First-principles data

With DFT-PBEsol, we obtain for LaO2 [C2/m, monoclinic] a Debye temperature ΘD from the average sound velocity of 397.6 K. With DFT-PBEsol, we obtain for Be2Cd3Se5 [Imm2, orthorhombic] a Debye temperature ΘD from the average sound velocity of 248.0 K. Calculations on Ga3TiV2 [Cmmm, orthorhombic] with DFT-HSE06 yield a Debye temperature ΘD from the average sound velocity of 485.7 K. Calculations on InN2Sc [P-3m1, trigonal] with rev-vdW-DF2 yield a Debye temperature ΘD from the average sound velocity of 451.8 K. With DFT-PBEsol, we obtain for Sr2Cu2Cr2TeS5 [Pm] a Debye temperature ΘD from the average sound velocity of 318.9 K. Calculations on LiYbS2 (lithium ytterbium sulfide) [R-3m, rhombohedral] with BEEF-vdW yield a Debye temperature ΘD from the average sound velocity of 308.8 K. With DFT-PBEsol, we obtain for Al2GaInN4 [C2/m, monoclinic] a Debye temperature ΘD from the average sound velocity of 746.1 K. With PET-OMAD-S (machine-learned potential), we obtain for AlGa4In3Sb8 [Pm, monoclinic] a Debye temperature ΘD from the average sound velocity of 212.2 K. Calculations on Al2In2P3Sb [Cm, monoclinic] with MACE-MPA-0+D3(BJ) (machine-learned potential) yield a Debye temperature ΘD from the average sound velocity of 307.4 K. With DFT-PBEsol, we obtain for CoInAl2 [Cmcm] a Debye temperature ΘD from the average sound velocity of 346.0 K. Calculations on Ag2MgMoSe4 [I-4, tetragonal] with HSE12s (remark: not the ground state) yield a Debye temperature ΘD from the average sound velocity of 180.7 K. With DFT-r2SCAN, we obtain for BiGaO6Te [P312, trigonal] a Debye temperature ΘD from the average sound velocity of 437.9 K. Calculations on Zr4Ti2WBi [Amm2] with DFT-PBEsol yield a Debye temperature ΘD from the average sound velocity of 238.8 K. With DFT-r2SCAN, we obtain for CrMoV2 [P4/mmm, tetragonal] a Debye temperature ΘD from the average sound velocity of 382.0 K. With PET-OMat-S (machine-learned potential), we obtain for CaNi2O3 [Immm, orthorhombic] a Debye temperature ΘD from the average sound velocity of 599.4 K. Calculations on Pt2ScY [P4/mmm, tetragonal] with DFT-r2SCAN yield a Debye temperature ΘD from the average sound velocity of 238.6 K.